DFT results

We ran PBEsol on Sn-doped polar orthorhombic ZrO₂ (Pca2₁) with Sn on 6.25% of cation sites (+2% biaxially strained (111) film, disorder represented by a single Zr₃₀Sn₂O₆₄ SQS, concerted polarization flip, polar and spacer layers exchanging roles) (remark: not checked against measurements) and found that its energy of the switched state relative to the initial state, with the dopant sites unchanged is 0.0 meV per formula unit and its ½ΔP on switching, c-axis component is 44.5 μC/cm².
When HfO₂:(Gd,F) in the polar Pca2₁ phase, 6.25% cation-site Gd and 3.12% anion-site F (no applied stress, Hf₃₀Gd₂O₆₂F₂ quasirandom supercell (one configuration), homogeneous reversal via polar-spacer layer interchange) is calculated with LDA (remark: not checked against measurements), the energy of the switched state relative to the initial state, with the dopant sites unchanged is 32.8 meV per formula unit and the ½ΔP on switching, c-axis component is 53.1 μC/cm².
When polar orthorhombic (Pca21) Hf0.5Zr0.5O2 with Sr on 6.25% of the cation sites and Nb on 12.5% of the cation sites (stress-free, one quasi-random Hf13Zr13Nb4Sr2O64 cell, uniform polarization reversal through the tetragonal structure) is calculated with LDA (remark: not checked against measurements), the energy of the switched state relative to the initial state, with the dopant sites unchanged is -17.5 meV per formula unit and the ½ΔP on switching, c-axis component is 54.0 μC/cm².
We ran r2SCAN on polar Pca2₁ ZrO₂ with anion-site N at 3.12% and charge-compensating O vacancies at 1.56% of the O sites ((111) film, +2% biaxial strain, Zr₃₂O₆₁N₂ supercell, uniform polarization reversal via the tetragonal phase) (remark: not checked against measurements; the tetragonal structure is distorted) and found that its energy of the switched state relative to the initial state, with the dopant sites unchanged is 5.7 meV per formula unit and its ½ΔP on switching, c-axis component is 41.1 μC/cm².
We ran PBEsol on polar orthorhombic (Pca21) HfO2 with C on 3.12% of the anion sites and compensating vacancies on 3.12% of the O sites (stress-free, Hf32C2O60 cell, uniform polarization reversal with the polar and spacer layers swapping roles) (remark: not checked against measurements; an electronic state is unsure) and found that its energy of the switched state relative to the initial state, with the dopant sites unchanged is 36.6 meV per formula unit and its ½ΔP on switching, c-axis component is 45.8 μC/cm².
We ran PBEsol on HfO₂ (polar orthorhombic, No. 29) doped with Mg and Mo on 6.25% and 6.25% of the cation sites respectively (no applied stress, Hf₂₈Mg₂Mo₂O₆₄ quasirandom supercell (one configuration), homogeneous reversal via polar-spacer layer interchange) (remark: not checked against measurements) and found that its energy of the switched state relative to the initial state, with the dopant sites unchanged is 3.6 meV per formula unit and its ½ΔP on switching, c-axis component is 53.9 μC/cm².
We ran r2SCAN+rVV10 on Hf₀.₅Zr₀.₅O₂ (polar orthorhombic, No. 29) doped with Sr and W on 3.12% and 3.12% of the cation sites respectively (stress-free, single Hf₁₅Zr₁₅SrWO₆₄ special quasirandom structure, collective polarization reversal through the nonpolar tetragonal intermediate) (remark: not checked against measurements) and found that its energy of the switched state relative to the initial state, with the dopant sites unchanged is -5.4 meV per formula unit and its ½ΔP on switching, c-axis component is 52.6 μC/cm².
We ran PBEsol on the polar Pca2₁ phase of HfO₂ with 6.25 cat.% Sr and compensating vacancies on 3.12% of O sites (biaxially strained (-2%) (001) film, single Hf₃₀Sr₂O₆₂ SQS, coherent polarization reversal, O-crossing path through Pbcm (cation planes traversed)) (remark: not checked against measurements) and found that its energy of the switched state relative to the initial state, with the dopant sites unchanged is -0.1 meV per formula unit and its ½ΔP on switching, c-axis component is 62.2 μC/cm².
When Hf₀.₅Zr₀.₅O₂:(Al,H) in the polar Pca2₁ phase, 3.12% cation-site Al and 1.56% anion-site H (no applied stress, Zr₁₆Hf₁₅AlO₆₃H quasirandom supercell (one configuration), homogeneous reversal via polar-spacer layer interchange) is calculated with r2SCAN (remark: not checked against measurements), the energy of the switched state relative to the initial state, with the dopant sites unchanged is 17.4 meV per formula unit and the ½ΔP on switching, c-axis component is 49.7 μC/cm².
We ran PBEsol on the polar Pca2₁ phase of HfO₂ with 6.25 cat.% Y and compensating vacancies on 1.56% of O sites (+2% biaxially strained (111) film, disorder represented by a single Hf₃₀Y₂O₆₃ SQS, concerted polarization flip, polar and spacer layers exchanging roles) (remark: not checked against measurements) and found that its energy of the switched state relative to the initial state, with the dopant sites unchanged is 9.3 meV per formula unit and its ½ΔP on switching, c-axis component is 43.1 μC/cm².
When HfO₂ (polar orthorhombic, No. 29) doped with Y and Nb on 6.25% and 6.25% of the cation sites respectively (+2% biaxially strained (001) film, disorder represented by a single Hf₂₈Y₂Nb₂O₆₄ SQS, concerted polarization flip, polar and spacer layers exchanging roles) is calculated with r2SCAN+rVV10 (remark: not checked against measurements), the energy of the switched state relative to the initial state, with the dopant sites unchanged is -1.6 meV per formula unit and the ½ΔP on switching, c-axis component is 45.7 μC/cm².